Cr2Co5Ni (#139) | PBEsol (remark: doubtful) | computed energy gap 0.00 eV
NaLiZnTe2 (#156) | ωB97X | computed energy gap 5.90 eV
Cu4Si (#87), [110] axis strained uniaxially by -0.5% | HSE06 | computed energy gap 0.00 eV
MgCuGaTe3 (#8) | B1WC | computed energy gap 1.27 eV
SrCaPb4O10 (#1) | PBEsol | computed energy gap 0.45 eV
XeF4 (#87) | HSE06+D3 | computed energy gap 5.30 eV
Ag2SiTe3 (Imm2), +0.75% uniaxial strain along [100] | HSEsol | computed energy gap 0.00 eV
RuCo2GeSi2 (#38) | PBEsol+DMFT | computed energy gap 0.00 eV
C7H3F2As (P21/m), at 4 GPa | HSE06+D3 | computed energy gap 2.60 eV
RhZn13 (#12) | HSEsol | computed energy gap 0.00 eV
Heusler NbCo2Al (#225) | PBEsol | computed energy gap 0.00 eV
Pt5PdS12 (#12), +1.6% axial strain along [100] at fixed cross-section | vdW-DF-C09 | computed energy gap 0.58 eV